First-principles data

formula & symmetry & system & theory & remark & CBM depth below vacuum [eV] & experiment \\
\hline
Y2CrO6 & #15 & (110) surface, terminated by O (out of 4 O), with O, Cr, O, 3 O (out of 4 O) and Y beneath, from the bulk band edges & HSE06 & - & 5.72 & - \\
cubic antiperovskite potassium auride oxide & - & (100) surface, KAu-terminated, with K2O beneath, from the bulk band edges & r²SCAN+rVV10 & - & 2.23 & - \\
K2PaF7 & C2/c & (10-1) surface, ending in F over K, from the bulk band edges & HSE06 & - & 3.11 & - \\
Ag2ZnMnO4 & P2/m & (11-1) surface, ending in O over O and Ag2ZnMn, from the bulk band edges & HSE06 & - & 4.31 & - \\
CuMg2InS4 & #121 & (001) surface, terminated by half a layer of CuIn, with 2 S beneath, from the bulk band edges & HSE06 & - & 3.04 & - \\
Pr4N2Te3 & #62 & (001) surface, Te-terminated, with Pr beneath, from the bulk band edges & r²SCAN+rVV10 & 4f levels left out & 3.26 & - \\
kutnahorite (CaMn(CO3)2) & - & (0001) surface, terminated by half a layer of Ca, with CO3 beneath, from the bulk band edges & r²SCAN+U & - & 0.60 & - \\
Pr(HPO3)(H2PO2)·2H2O & #19 & (001) surface, H-terminated, with H and H beneath, from the bulk band edges & r²SCAN+rVV10 & 4f levels left out & 0.59 & - \\
La4MnOS6 & P63mc & (11-20) surface, ending in S over LaS and La2MnOS2, from the bulk band edges & r2SCAN & - & 3.98 & - \\
KAuO2 (potassium aurate) & #47 & (010) surface, terminated by half a layer of K, with AuO2 beneath, from the bulk band edges & r2SCAN & - & 1.42 & - \\
YCuS2 & #19 & (010) surface, S-terminated, with S beneath, from the bulk band edges & r2SCAN & - & 4.51 & - \\
BeAl2SiN4 & #121 & (101) surface, terminated by half a layer of Be, with N beneath, from the bulk band edges & HSE06 & - & 2.32 & - \\
Ag2AlBO4 & #82 & (123) surface, terminated by O (out of AgO), with O, BO, Al and Ag beneath, from the bulk band edges & r2SCAN & - & 5.19 & - \\
Au3SnP7 & P21/m & (001) surface, ending in 3 Au over 3 P, from the bulk band edges & r2SCAN & - & 4.46 & - \\
HgCdTe2 & #31 & (010) surface, HgTe-terminated, with HgTe beneath, from the bulk band edges & HSE06 & - & 4.70 & - \\
SrSeO3 (strontium selenite) & #62 & (010) surface, O-terminated, with SrSeO beneath, from the bulk band edges & r2SCAN & - & 2.31 & - \\
GdO2 & #12 & (110) surface, O-terminated, with Gd beneath, from the bulk band edges & HSE06 & - & 0.07 & - \\
AgCu2PS4 & #31 & (110) surface, AgS-terminated, with CuS beneath, from the bulk band edges & HSE06 & - & 3.23 & - \\
LaZnB5O10 (lanthanum zinc pentaborate) & #14 & (10-1) surface, O-terminated, with O, B (out of BO2), 2 O (out of BO2), O, B, BO, Zn, B and LaO3 beneath, from the bulk band edges & HSE06 & - & 1.28 & - \\
MgMo3S4 & P-1 & (100) surface, ending in Mg over S, from the bulk band edges & HSE06 & - & 3.17 & - \\
MgHg2Te3 & #36 & (100) surface, HgTe-terminated, with MgTe beneath, from the bulk band edges & HSE06 & - & 4.53 & - \\
Hf7ZrO16 & #2 & (100) surface, terminated by 2 O, with 2 O and HfZrO2 beneath, from the bulk band edges & r2SCAN & - & 1.78 & - \\
KNaGeO3 & #33 & (100) surface, terminated by Na (out of KNaGeO), with O, KGeO (out of KNaGeO), O, O and KNaGeO beneath, from the bulk band edges & r2SCAN & - & 0.78 & - \\
LiBeSb & P63mc & (11-20) surface, ending in LiBeSb over LiBeSb, from the bulk band edges & r2SCAN & - & 2.72 & - \\
chalcopyrite ZGP & #122 & (101) surface, terminated by half a layer of P, with Zn, P and Ge beneath, from the bulk band edges & HSE06 & - & 3.26 & ZnGeP2 (I-42d): electron affinity 3.5 eV \\
SrCa4Se5 & #12 & (101) surface, SrCa4Se5-terminated, with SrCa4Se5 beneath, from the bulk band edges & r²SCAN+rVV10 & - & 2.43 & - \\
Li2O & Pnma & (100) surface, ending in Li over Li and 2 O, from the bulk band edges & HSE06 & - & -3.03 & - \\
Ba4Si3Br2 & #14 & (010) surface, Ba-terminated, with Ba and Ba beneath, from the bulk band edges & r²SCAN+rVV10 & - & 2.43 & - \\
α-ruthenium tetraphosphide & #14 & (001) surface, P-terminated, with Ru beneath, from the bulk band edges & HSE06 & - & 4.11 & - \\
YH3 & P63cm & (10-10) surface, ending in H over YH, H and YH3, from the bulk band edges & HSE06 & - & 2.63 & - \\
GeVO4 & #65 & (110) surface, O-terminated, with Ge beneath, from the bulk band edges & HSE06 & - & 5.93 & - \\
hexagonal barium titanium oxide & #194 & (10-10) surface, terminated by half a layer of Ba2Ti2, with O beneath, from the bulk band edges & r2SCAN & - & 1.30 & BaTiO3 (phase not stated): electron affinity 3.82 eV (conduction band minimum relative to vacuum) \\